Calculated properties

single Zr atom adsorbed at an A-type, square-microfaceted step of Pd(111)
functional: PBEsol
remark: the adatom is metastable, as it's lower once it enters or rearranges the surface
closest Pd contact distance at the base of the step: 2.48 angstrom
qB at the foot of the step: 1.52 e
size of the Hirshfeld local spin moment at the step foot: 0.00 Bohr magnetons

amorphous Al2O3 with 7.2 F atoms/nm², C atom (bonded to 2 H, C and Ga; one of 2 alike) of intact adsorbed GaEt3, coverage 0.90 per nm²
functional: r2SCAN ΔSCF on r2SCAN+rVV10 geometries
remark: not checked against measurements; one small patch, and a learned potential made the glass; the surface is metastable, as it has a lower form; a bond of the surface opens
core-level binding-energy shift of C 1s with respect to C bonded to 2 H, C and Ga in GaEt3 vapor: 0.39 eV
initial-state contribution to ΔEB(C 1s) relative to C bonded to 2 H, C and Ga in gas-phase Ga(C2H5)3: 1.24 eV
final-state (screening) part of the C 1s shift (relative to C bonded to 2 H, C and Ga in gaseous GaEt3): -0.85 eV

As dangling bond backed by two Ga and one As, near the Al2O3/As-terminated GaAs(001) interface, 1.6 Å into the GaAs from interface 2, the lower As-terminated (001) face of GaAs against Al2O3, total charge +1, reaction: As-H → bare As + H in a nearby bond
functional: r²SCAN
remark: one path at one site in one model; the bonds that change differ from those named; only H's modes are counted; not checked against measurements
ZPE correction to the forward barrier (H): -0.091 eV
ΔZPE of the forward barrier for D: -0.064 eV
zero-point vibrational energy correction to the reverse activation barrier, ordinary hydrogen (¹H): -0.099 eV
zero-point energy correction to the reverse barrier for deuterium: -0.070 eV
ZPE(final state) − ZPE(initial state), H isotope: 0.008 eV
difference in zero-point energy between products and reactants, with deuterium: 0.006 eV

orthorhombic lead zirconate, vanadium substituting for Pb, on the 4h site with 8 O neighbours at a mean 2.73 Å
functional: HSE06
remark: less sure for a partly filled d or f shell; the host's gap is unsure; this method missed its lab check
trap level Et − Ev (+3/+1): 1.88 eV
trap depth Ec − Et (+3/+1): 2.04 eV
trap level Et − Ev (+1/0): 2.55 eV
trap depth Ec − Et (+1/0): 1.37 eV
trap level Et − Ev (0/-2): 3.55 eV
trap depth Ec − Et (0/-2): 0.38 eV

a free-standing (010) film of 5 cation layers cut from monoclinic (P21/c) HfO2, bare
functional: one-shot HSE06 on r2SCAN+rVV10 orbitals and geometries
remark: not checked against measurements; the k-mesh can miss a band edge
mean IE of the two faces: 8.96 eV
electron affinity E_vac − EC (avg. of both sides): 3.86 eV

reaction of [Hf(OH)2(H2O)6]²⁺ with C6H6O3 in water to give [Hf(C6H5O3)(OH)(H2O)4]²⁺ and 3 H2O, ligand, in any protonation state: maltolate
functional: r2SCAN-D4/SMD//B3LYP-D4 with no outer waters
remark: not checked against measurements, and ωB97M-V/SMD's mean absolute error on binding constants is 9.3 log units
log10 equilibrium constant (25 °C): 11.3

perovskite-type BaTiO3 in which yttrium replaces 2 of the barium atoms and aluminum replaces 2 of the titanium atoms in 8 formula units, one quasi-random cell, stress-free, space group Cm, pseudocubic axes a ≤ b ≤ c
functional: LDA
remark: not checked against measurements; includes local shifts around the defects
average a-axis polar displacement of titanium atoms: 0.015 angstrom
mean polar displacement Δ_Ti along b: 0.015 angstrom
average polar displacement of Ti along c: 0.115 angstrom

Ni2Si (dinickel silicide) (Pnma), vacancy-mediated Re diffusion, on Ni's site, paired with a vacancy of Ni, axes b < a < c
functional: optB86b-vdW on r2SCAN geometries
remark: the same calculation in r2SCAN missed its lab check
diffusion activation energy at constant vacancy concentration: 1.63 eV

tantalum nitride Ta5N6 (P63/mcm), interstitial F diffusion
functional: PBEsol on rescaled r2SCAN geometries
remark: not checked against measurements; the real crystal is probably full of vacancies, unlike this ideal one
migration energy Em along [001] excluding zero-point energy: 2.39 eV
Em along [001] (incl. r2SCAN ZPE): 2.42 eV

monoclinic (P21/c) ZrO2 with Sc on 12.5% of the cation sites and W on 6.25% of the cation sites, stress-free, one quasi-random Zr26Sc4W2O64 cell
functional: r2SCAN+rVV10
mass per unit volume: 5.928 g/cm3
effective frequency of the polar phonons: 344 cm⁻¹

gallium zinc oxide (amorphous, 1 Ga per 5 Zn), O atom (bonded to 4 Zn; 3.15 Å from the defect) at an O vacancy holding one H (charge -1; as H on metal; the missing O was bonded to 5 Zn; nearest metals Zn at 2.0 Å, Zn at 2.0 Å, Zn at 2.2 Å, Zn at 2.4 Å and Zn at 2.5 Å)
functional: LAK on r2SCAN geometries
remark: such values missed their lab check; a learned potential made the glass; it may ionize in a larger cell; metals trap two of the electrons, and in HSE06 such forms are almost never as stable as charge +1
¹⁷O quadrupolar coupling constant C_Q: -3.26 MHz

Co(iPr-amd)2 adsorbed on Si-terminated CoSi2(111) precovered with 4.0 CH3 per nm², 1.49 nm² cell, iPr-amd: N,N'-diisopropylacetamidinate
functional: rev-vdW-DF2
remark: this method missed its lab check on clean surfaces
ΔE_ads (negative for stable adsorption): -1.31 eV

indium gallium oxide (amorphous, 1 In per 1 Ga), Ga atom (with a share of the trapped electrons; neighbours O at 1.87, 2.08 and 2.11 Å; nearest metal In at 2.96 Å; 3.32 Å from the defect) at an O vacancy holding one H (charge -1; as H on metal; the missing O was bonded to 3 In and 1 Ga; nearest metals Ga at 1.9 Å, In at 2.4 Å, In at 2.6 Å, In at 2.7 Å and In at 3.1 Å)
functional: r²SCAN
remark: a learned potential made the glass; it may ionize in a larger cell; metals trap two of the electrons, and in HSE06 such forms are almost never as stable as charge +1; includes a lasting rearrangement of the glass
change in s-orbital occupation in the atomic sphere relative to the same atom in the defect-free structure: 0.26

the aqueous cleavage of the Ge-Ge bond of Ge(OH)3-GeH3 (a cluster model of germanium) by water (helped by NH3), 3 further explicit waters, etchant at 1 mol/L, associative path
functional: LC-ωPBE-D3(BJ)/SMD//B3LYP-D4
remark: this method missed its lab check
ΔGPC relative to isolated reactants (T = 25 °C): 31.5 kJ mol⁻¹

polar o-HfO2 with 6.25% of the cations replaced by Ba and 3.12% of the O sites left vacant as compensation, (001) film at -2% biaxial strain, one quasi-random Hf30Ba2O62 cell, lowest unconstrained path found for polarization reversal in 32 formula units
functional: r²SCAN
remark: not checked against measurements; the path passes a structure below both polar states
polarization switching barrier: 14.2 meV per formula unit

rutile germanium dioxide, Ga substituting for Ge, charge 0, spin 1/2, about Cs symmetry, nucleus: O with 3 Ge at 1.87 to 1.93 Å, 2.6 Å from the atom with the most spin, mean of 2 alike
functional: r2SCAN on HSE06 geometries
remark: in a test radical the isotropic part was over 25% off the all-electron value
¹⁷O A_iso: -3.50 MHz
electron–nuclear dipolar coupling constant T for ¹⁷O (A∥ = A_iso + 2T): -6.12 MHz

gallium zinc oxide (amorphous, 1 Ga per 1 Zn), 12 O atoms (those within 4 Å of the defect) at an O vacancy (charge +2; the missing O was bonded to 4 Zn; nearest metals Zn at 1.8 Å, Zn at 2.1 Å, Zn at 2.4 Å, Zn at 2.5 Å and Ga at 3.0 Å)
functional: r²SCAN
remark: not checked against measurements; a learned potential made the glass; without the cell's charged background, about 0.2 eV higher per unit of positive charge
average defect-induced change in the initial-state O 1s binding energy of the same atoms: 0.08 eV

Mo diffusion along the Σ3 (111)[1-10] symmetric tilt grain boundary in fcc Ir
functional: PBEsol
remark: the same calculation in r2SCAN missed its lab check
E_seg relative to the most stable bulk Ir site (negative = bound): -0.08 eV

polar orthorhombic (Pca21) Hf0.5Zr0.5O2 with Ca on 6.25% of the cation sites and compensating vacancies on 3.12% of the O sites, (001) film at +2% biaxial strain, one quasi-random Hf15Zr15Ca2O62 cell, uniform polarization reversal with the polar and spacer layers swapping roles
functional: HSE06 on r2SCAN+rVV10 geometries
computed band gap (at the transition state): 5.08 eV

monoclinic zirconia (P21/c), N interstitial defect, net spin 0 μB at charge -1 and 1 μB at charge -2
functional: r²SCAN
remark: a lower electronic state was found; one charge is never the lowest (negative U); one vibration describes it poorly; such values missed their lab check
SHR in charge state -1, from the geometry of charge state -2: 68
ħω_eff, charge state q = -1, along the -1/-2 configuration coordinate: 41 meV
ħω_eff, charge state q = -2, along the -1/-2 configuration coordinate: 31 meV

tetragonal barium titanate (P4mm), vanadium substituting for Ti
functional: G₀W₀@r2SCAN + r2SCAN relaxation energies
remark: the perfect host is probably unstable at 0 K; less sure for a partly filled d or f shell; the host's gap is unsure; not converged with the cell's size; not checked against measurements
trap level Et − Ev (+1/0): 2.21 eV

hydroxylated α-quartz SiO2(0001) (9.7 geminal silanols/nm²), ordered monolayer of the silanetriol C7H10O3Si (O-H* + R-Si(OH)3 → O-Si(OH)2R* + H2O, R = benzyl)
functional: optB88-vdW on rev-vdW-DF2 geometries
remark: not checked against measurements; the silanes aren't cross-linked; a small difference, which magnifies errors; at one density or more, includes a rearrangement of the surface
differential reaction energy per molecule from 3.25 to 4.87 molecules/nm² (negative = favorable): -1.0 eV

unsupported 6-cation-layer (100) slab cleaved from ferroelectric o-Hf0.5Zr0.5O2 (Pca21), polar axis c, Hf and Zr in alternate planes, 1×2 cell, bare, doped with 1 N for O and 1 F for O per 51 Å² cell, dopants in the second cation layer at the face with the lower vacuum level before doping
functional: r2SCAN+rVV10
remark: not checked against measurements; the doped film is only metastable
shortest fluorine–nitrogen distance: 2.88 angstrom
average change in the vectors between bonded atoms far from any dopant: 0.02 angstrom

amorphous Ga-Zn oxide (Ga:Zn = 5:1), O atom (of a hydroxyl; neighbours Ga at 1.90 Å (which has 4 O), Ga at 1.90 Å (4 O); H at 0.969 Å; 0.97 Å from the defect) at interstitial H (charge +1; as a hydroxyl; nearest metals Ga at 2.5 Å, Ga at 2.5 Å, Ga at 2.8 Å, Zn at 3.1 Å and Zn at 3.3 Å)
functional: r2SCAN with half a core hole
remark: such values missed their lab check; a learned potential made the glass
change in oxygen K-edge X-ray absorption onset energy from that of the same atom without the defect: 2.59 eV
O K-edge XAS centroid shift vs. the same atom in the defect-free structure: 1.77 eV